{"compound": "bare Si0.5Ge0.5(100), with buckled dimers (p(2×2))", "system": "recoil ejection of Ge from the surface, kick along the outward normal to the Ge atom, which has 1 Ge-Ge and 2 Ge-Si bonds to the surface and lies 0.01 Å below the highest atom, 1.22 nm² cell at 0 K, one trajectory after a recoil of 7.778 eV", "method": "r2SCAN molecular dynamics", "force pulling the Ge back (at 130.33 fs) [eV/Å]": 0.95, "force pulling the Ge back (at 170.08 fs) [eV/Å]": 0.51}